ordered Sb2Se1.5Te1.5, isolated sheet
functional: LAK
electron affinity: 4.4 eV

ZrS2, isolated sheet, ε_xx = +4%, other strain components zero, x ∥ shortest lattice vector
functional: DFT-HSE06
electron affinity: 4.9 eV

Sc2Ge2Se5, isolated sheet, +1% equibiaxial in-plane strain
functional: DFT-HSE06
electron affinity: 4.7 eV

GaSe, isolated sheet
functional: HSE03
electron affinity: 3.7 eV

GeO, sheet
functional: DFT-PBE
electron affinity: 3.2 eV

BiSbSe3, isolated sheet
functional: DFT-PBEsol
electron affinity: 5.0 eV

GeTiO3, isolated sheet
functional: DFT-PBEsol
electron affinity: 3.9 eV

ZrSn2S6, isolated sheet, +0.5% equibiaxial in-plane strain
functional: DFT-PBEsol
electron affinity: 5.8 eV

MgI2, sheet
functional: DFT (LDA)
electron affinity: 3.0 eV

PbSe, isolated sheet
functional: DFT-r2SCAN
electron affinity: 2.9 eV

MoTe2, isolated sheet, uniaxially strained in-plane by -1.6%, normal to a shortest lattice vector
functional: DFT-r2SCAN
electron affinity: 3.9 eV

SnS2, isolated sheet
functional: DFT (LDA)
electron affinity: 5.5 eV

P, sheet, +1.6% uniaxial strain along a shortest lattice vector, other dimensions held
functional: DFT-PBEsol
electron affinity: 4.2 eV

ordered BiAsSe1.5Te0.5S, isolated sheet
functional: DFT-PBEsol
electron affinity: 5.2 eV

WS2, sheet, -0.5% uniaxial strain along a shortest lattice vector
functional: DFT-PBE
electron affinity: 3.8 eV

Bi2InSbTe6, isolated sheet
functional: DFT-r2SCAN
remark: doubtful
electron affinity: 4.6 eV